{"compound": "the reaction Al(CH3)3* → Al(CH3)2* + CH3* on Mo(321) precovered with 3.0 (CH3)3CN per nm²", "system": "1.67 nm² cell", "method": "RPBE//rev-vdW-DF2", "remark": "it may split as it lands; the layer has a lower arrangement that the search missed; the layer rearranges into a higher form than its reference, and a lower one may exist; the search may have missed a lower arrangement of the layer; the reactant is unbound in this method, so this means little", "ETS − EIS, with the adsorbed reactant as initial state [eV]": 0.87}
{"compound": "reaction Ir(MeCp)(chd)* → Ir(cyclo[CH2CHCHCHCHCH])(MeCp)* + H* on Ir(211) precovered with 5.5 H per nm²", "system": "1.82 nm² cell, chd: 1,3-cyclohexadiene", "method": "r2SCAN+rVV10//rev-vdW-DF2", "remark": "the same calculation in rev-vdW-DF2 missed its lab check on clean surfaces' barriers; an adsorbate's ring lies on the surface, and has nearly left its metal", "ETS − EIS, with the adsorbed reactant as initial state [eV]": 0.47}
{"compound": "reaction Ru(CH3)Cp(CO)2* → Ru(CH3)(CO)2* + (Cp)* on Ru(0001) precovered with 1.9 (Cp) per nm²", "system": "supercell area of 1.59 nm²", "method": "optB88-vdW//rev-vdW-DF2", "remark": "the same calculation in rev-vdW-DF2 missed its lab check on clean surfaces' barriers; only an estimate, as no saddle converged", "ETS − EIS, with the adsorbed reactant as initial state [eV]": 0.67, "apparent activation barrier, referenced to the gas-phase reactant [eV]": -2.06}
{"compound": "surface reaction CCCHO_ads → CHCC_ads + O_ads on single-crystal Rh(100)", "method": "optB88-vdW//rev-vdW-DF2", "remark": "the same calculation in rev-vdW-DF2 missed its lab check", "ETS − EIS, with the adsorbed reactant as initial state [eV]": 1.23}